Simulation summary

[PBEsol] Y5ScC4 (C2/m): density of states within about 0.4 eV of the Fermi level = 0.472 states/eV per atom, shear modulus (Hill average) = 29.30 GPa, Young's modulus (Hill average) = 75.48 GPa, highest zone-centre vibration of the computed cell = 570.5 cm⁻¹, energy of mixing from Y3C2 and Sc3C2 in the P-3m1 structure = 26.33 meV/atom, Poisson's ratio (Hill average) = 0.288
[MACE-MPA-0+D3(BJ) (machine-learned potential)] Ba2Sb2O5 (P21/c): lowest optical phonon at the zone centre (negative if imaginary) = 36.68 cm⁻¹